Calculated properties

Q: What does ωB97M-V//r²SCAN+rVV10 give for an inhibitor layer of (3-aminopropyl)triethoxysilane (bound by APTES + H* → SiC7H18NO2* + C2H6O) on amorphous SiO2 with 4.1 OH/nm² (simulation cell cross-section 1.45 nm²) (remark: r2SCAN+rVV10 missed its lab check on layers' densities and losses; one patch of a glass that a learned potential made; the slab has a lower form)?
A: The saturation packing density, limited by available sites or by a loss of over 0.6 eV in energy gain relative to the first molecule is 1.4 molecules per nm².

Task: estimate the hybrid DFT (HSE06) result for Pb on Ti's site in anatase TiO2 (space group I41/amd) (with the pure elements as reservoirs) (remark: a hybrid suits this metal reservoir poorly; not checked against measurements).
Answer: defect formation energy with EF halfway between the VBM and CBM 8.29 eV, favoured charge state with the Fermi energy at the middle of the band gap 0.00 e and E_form at the VBM (q = 0) 8.29 eV

Q: What does r²SCAN ΔSCF on r²SCAN+rVV10 geometries give for a Si atom (in Cl2Si; bonded to 2 Cl, and to 3 Ir of the surface) of reacted SiH2Cl2 (split into Cl2Si (on Ir) and 2 × H (on Ir)) on clean (111) surface of iridium (adsorbed at an areal density of 0.98/nm²) (remark: its lab check passed, but had no case like this; other products may be lower)?
A: The Si 2p3/2 BE (vs. EF, one-point calibration to experiment) is 100.67 eV.

Task: estimate the scalar-relativistic PBE0 result for the isolated neutral P–Sn diatomic system (CM-frame energies, classical scattering off the repulsive wall of the lowest electronic state found) (remark: not checked against measurements).
Answer: σMT(E = 100 eV) 4.01 Å², σMT(E = 300 eV) 2.42 Å², σMT(E = 1000 eV) 1.27 Å² and σMT(E = 3000 eV) 0.607 Å²

Q: What does B3LYP-D4/C-PCM give for the third transition state in the aqueous cleavage of the Y-O bond of YCl2(H2O)-OY(OH)2(H2O) (a cluster model of Y2O3) by H2O2 (keeping its O-O bond) (3 further explicit waters, etchant at 1 mol/L, a path on which the metal first binds the new group; at this point: 2 H transfers)?
A: The Y(central)–O(leaving) bond length is 2.486 Å and the magnitude of the imaginary vibrational frequency is 885 cm^-1.

Task: estimate the r²SCAN+rVV10 on rescaled PBEsol geometries result for the step running along the [011] direction on the (100) facet of TiN (space group Fm-3m) (single-height step on vicinal (7 -1 1) with 10.4 Å wide terraces, no reconstruction, PBEsol lowest-energy edge at midpoint chemical potentials, minimum coordination number 3 at N, 0.5 extra N atoms per repeat unit with respect to the bulk and terraces) (remark: such dipoles came out smaller than the few measured ones).
Answer: step-edge dipole p_step per unit cell along the step (positive if the work function drops) -0.613 D

Q: What does DFT (r2SCAN) give for an O atom (bonded to 2 In, 1 Ga and 1 Zn; to 2 In and 1 Ga without the defect; 3.02 Å from the defect) at interstitial H (charge -1; as a hydroxyl; nearest metals Zn at 2.4 Å, Ga at 2.5 Å, In at 2.6 Å, In at 2.7 Å and Zn at 3.0 Å) in a-InGaZnO4 cooled at a rate of 3 × 10¹² K/s (remark: such values missed their lab check; a learned potential made the glass; it may ionize in a larger cell; metals trap two of the electrons, and in HSE06 such forms are almost never as stable as charge +1; includes a lasting rearrangement of the glass; the sign means little, as η is near 1)?
A: The ¹⁷O quadrupole coupling constant (C_Q) is 2.20 MHz and the EFG asymmetry parameter η is 0.96.

Q: What does HISS + transition-state theory with r²SCAN prefactors give for interstitial H in amorphous In-Zn oxide (In:Zn = 1:1) (mean over samples) (remark: a learned potential made the glass; the activation energy is too high, to judge by measurements)?
A: The trap-limited defect diffusivity at 100 °C as log10(D in cm²/s), EF at the CBM, trapping in charge state -1 is -18.1, the trap-limited defect diffusivity at 200 °C as log10(D in cm²/s), EF at the CBM, trapping in charge state -1 is -14.5, the trap-limited defect diffusivity at 300 °C as log10(D in cm²/s), EF at the CBM, trapping in charge state -1 is -12.2 and the trap-limited defect diffusivity at 400 °C as log10(D in cm²/s), EF at the CBM, trapping in charge state -1 is -10.6.

Q: What does ωB97X-D3(BJ) give for gaseous Co(SiCl3)(CO)4⁻ (doublet, anion of: tetracarbonyl(trichlorosilyl)cobalt)?
A: The lowest Hirshfeld spin population among the carbonyl ligands is 0.00 and the highest Hirshfeld spin population among the CO ligands is 0.34.

Q: What does optB86b-vdW give for a 5-layer MoS2 van der Waals homostructure with an AbA/BcB/CaC/AbA/BcB stacking pattern (sites labeled bottom to top, uppercase for anions and lowercase for cations) (remark: not checked against measurements)?
A: The fixed lattice constant (a = a_monolayer) is 3.161 Å, the Eb per interface is 25.23 meV Å⁻², the electrostatic potential of the top vacuum region relative to the bottom one is -238.2 mV and the 2D electric polarization along the upward surface normal is -2.109 pC/m.

Task: estimate the transition-state theory on rev-vdW-DF2//r²SCAN+rVV10 result for the etch step (*Si)2(*SiCl)SiCl + CF2(g) → (*Si)(*SiCl)SiCl-CF2-*Si (CF2 inserting into the Si-Si back bond) on (2×1) Si(100) with one chlorine atom chemisorbed on each atom of the surface dimers (supercell cross-section 1.18 nm²) (remark: r2SCAN+rVV10 missed its lab check on barriers).
Answer: log10 of the rate of passage through the TS in s⁻¹ per free site from the gas-phase reactant at 1 Torr and 25 °C -3.8, log10 of the rate of passage through the TS in s⁻¹ per free site from the gas-phase reactant at 1 Torr and 250 °C -2.0, log10 of the rate of passage through the TS in s⁻¹ per free site from the gas-phase reactant at 1 Torr and 600 °C -0.8 and log10(k/s⁻¹) for barrier crossing from the adsorbed state at 25 °C 4.5

Task: estimate the r²SCAN+rVV10 result for a polar tetragonal (P4mm) PbTiO3(001) slab between the (001) faces of two short-circuited platinum electrodes (13 cation planes thick, ending in TiO2, fcc Pt strained to fit the film, abrupt single-domain model) (remark: not checked against measurements; a band edge is near the Fermi level in r2SCAN+rVV10, so carriers may spill into the film).
Answer: out-of-plane zero-field polarization of the structure at the film center 83.5 μC/cm2 and electric flux density D at mid-thickness of the film 82.2 μC/cm2

Task: estimate the dielectric-dependent range-separated hybrid r²SCAN result for N on S's site beside a vacancy of S across the layer in free-standing monolayer 2H-WS2.
Answer: preferred charge state when the Fermi level lies at the middle of the band gap 0.00 e, highest thermodynamically stable charge state 1 e and most negative stable charge state -1 e

Q: What does DFT (r2SCAN) give for an O atom (bonded to 3 In; 3.64 Å from the defect) at an O vacancy holding two H (charge 0; as two H on metals; the missing O was bonded to 4 In; nearest metals In at 2.0 Å, In at 2.1 Å, In at 2.9 Å, In at 3.2 Å and In at 3.6 Å) in a-In2O3 (remark: not checked against measurements; a learned potential made the glass; the structure isn't a minimum in HSE06; with the core hole its sign may differ)?
A: The O 1s binding energy shift without final-state effects, relative to the O average in the defect-free film is -0.36 eV and the O 1s binding energy shift in the initial-state approximation, relative to the same atom without the defect is -0.32 eV.

Q: What does DD-r²SCAN give for a phosphorus atom occupying a nitrogen lattice site in beta-Si3N4 (space group P63/m) (N sublattice position coordinated by 3 Si atoms, mean separation 1.74 Å, total spin magnetization 1 μB (charge state +1), 0 μB (charge state 0), metastable state of the +1 defect) (remark: one charge is never the lowest (negative U); such values missed their lab check)?
A: The reorganization energy in charge state +1, from the optimized geometry of charge state 0 is 1.12 eV and the reorganization energy in charge state 0, from the optimized geometry of charge state +1 is 1.07 eV.

Q: What does r²SCAN+rVV10 give for tricarbonyl(trimethylenemethane)ruthenium adsorbed on a full inhibitor layer of butanethiol (bound by BuSH → C4H9S* + ½ H2; 5.7 per nm²) on bare ruthenium(0001) (simulation cell cross-section 1.57 nm²)?
A: The smallest separation between an C atom of the molecule and an H atom of an inhibitor is 2.79 Å, the h(Ru) of the precursor above the uppermost heavy atom of the unperturbed layer is 3.1 Å and the net Bader charge of the adsorbed molecule is -0.01 e.

Task: estimate the ωB97M(2)//PBE0-D3(BJ) result for the gas-phase reaction HfCl3(O2CH) → HfHCl3 + CO2 (remark: not checked against measurements; the saddle lies below the separated products).
Answer: enthalpy of activation, ΔH‡, at T = 298 K for one step 176.9 kJ/mol

Q: What does HSE06-D3(BJ)//r²SCAN+rVV10 give for the ligand transfer O* + TiF4 → O-TiF3* + F*, which hands F to a top Hf atom (originally bonded to 5 O) on amorphous HfO2 with an unpassivated surface (1.19 nm^2 surface supercell) (remark: not checked against measurements; one patch of a glass that a learned potential made)?
A: The reaction energy from the separated reactants to the product is -2.40 eV and the ΔE (separated reactants → product, best site) is -3.63 eV.

Q: What does DD-PBE0 + transition-state theory with r²SCAN prefactors give for oxygen vacancy in amorphous indium–gallium–zinc oxide (In:Ga:Zn atomic ratio 1:3:6) (154-atom model no. 3) (remark: a learned potential made the glass; not checked against measurements; the highest saddle's energy is only estimated)?
A: The base-10 logarithm of the defect diffusivity in cm²/s at 100 °C in the +2 charge state is -21.9, the base-10 logarithm of the defect diffusivity in cm²/s at 200 °C in the +2 charge state is -17.5, the base-10 logarithm of the defect diffusivity in cm²/s at 300 °C in the +2 charge state is -14.6 and the base-10 logarithm of the defect diffusivity in cm²/s at 400 °C in the +2 charge state is -12.6.

Task: estimate the harmonic transition-state theory on RPBE//rev-vdW-DF2 result for NiAl(110), Al/Ni-terminated: cyclo[C(CCH)CCHCHCH]* → cyclo[C(CC)CCHCHCH]* + H*.
Answer: log10 of the rate constant of the forward reaction in s⁻¹ at 200 °C 2.5, log10 of the rate constant of the forward reaction in s⁻¹ at 300 °C 4.3, log10 of the rate constant of the forward reaction in s⁻¹ at 400 °C 5.7 and log10 of the reverse rate constant in s⁻¹ at 300 °C, per site at unit coverages 6.2

Q: What does r²SCAN-D4//ωB97X-D3(BJ) give for the gas-phase dissociation PtF6 → PtF5 + F (remark: not checked against measurements)?
A: The BDE at 0 K is 2.82 eV.

Task: estimate the ωB97M-V/SMD//B3LYP-D4 result for the aqueous cleavage of the Si-O bond of Si(OH)3-OH by HF with H3PO4 (with 3 extra water molecules treated explicitly, 1 mol L⁻¹ preassembled etchant, via an associative pathway) (remark: this method missed its lab check).
Answer: gas-phase electronic contribution to ΔG‡ at 25 °C -79.6 kJ/mol, continuum solvation term of the activation Gibbs energy ΔG‡ at 25 °C 64.7 kJ/mol, ΔZPVE term in ΔG‡ (25 °C) 14.1 kJ/mol, thermal enthalpy contribution to ΔG‡ at 25 °C -4.2 kJ/mol and −TΔS contribution to ΔG‡ at 25 °C 62.2 kJ/mol

Task: estimate the r²SCAN+rVV10//rev-vdW-DF2 result for the Langmuir–Hinshelwood step TiHF3* + H* → TiF3* + H2* on the Al-terminated (110) face of γ-TiAl (remark: this method puts whole depositions too far uphill; the energy of spin polarization is rev-vdW-DF2's; the slab's lower magnetic state isn't used).
Answer: reaction energy at infinite separation of the adsorbed species 1.36 eV

Task: estimate the RPBE ΔSCF on r²SCAN+rVV10 geometries result for a surface Pt atom (bonded to 9 Pt, and to N of the adsorbate; 0.2 Å above the adsorbate-free surface's top heavy atom; one of 2 alike) beside the adsorbed product of the step SiMe3(NMe2) → SiMe3* + NMe2* on bare Pt(111) (coverage 0.94 per nm²) (remark: its lab check passed, but had no case like this; the program warned about the relaxation's electronic state; the product may have lower forms).
Answer: Pt 4f7/2 BE (vs. EF, one-point calibration to experiment) 71.27 eV and EB(Pt 4f7/2) − EB(substrate Pt 4f7/2) 0.21 eV